{"compound": "a-InGaZnO4 (low density, 4.75 g/cc)", "system": "Zn atom (bonded to 4 O; 3.43 Å from the defect) at interstitial H (charge -1; as a hydroxyl; nearest metals Zn at 2.5 Å, In at 2.6 Å, Zn at 2.6 Å, In at 3.0 Å and Zn at 3.0 Å)", "method": "DFT-r2SCAN", "remark": "not checked against measurements; a learned potential made the glass; it may ionize in a larger cell; metals trap two of the electrons, and in HSE06 such forms are almost never as stable as charge +1; without the cell's charged background, about 0.2 eV higher per unit of positive charge; with the core hole its sign may differ", "Zn 1s XPS binding energy shift (initial-state approximation) referenced to the mean of all Zn sites in the defect-free film [eV]": 0.03, "ΔEB(Zn 1s, initial state) with respect to the same site in the defect-free cell [eV]": 0.17}